crystal & space group & lab value & theory & linear thermal expansion coefficient α$_c$ at 300 K calculated with a machine learning interatomic potential [10⁻⁶/K] \\
\hline
tetragonal CuGa$_{2}$AsS$_{2}$ & I$\bar{4}$m2, tetragonal & - & a learned potential, quasi-harmonic to first order, on a structure that the potential relaxed and DFT didn't & 8.2 \\
rhombohedral B$_2$O$_6$TlY & R$\bar{3}$ & - & a learned potential, quasi-harmonic to first order, on a structure that the potential relaxed and DFT didn't & 11.2 \\
gahnite (zinc aluminate) & - & linear thermal expansion coefficient 8.7 10⁻⁶/K (spinel, mean value) & a learned potential, quasi-harmonic to first order, on a structure that the potential relaxed and DFT didn't & 5.3 \\
orthorhombic Hf$_2$Si$_2$Zr & Pmc2$_1$ & - & a learned potential, quasi-harmonic to first order, on a structure that the potential relaxed and DFT didn't & 6.3 \\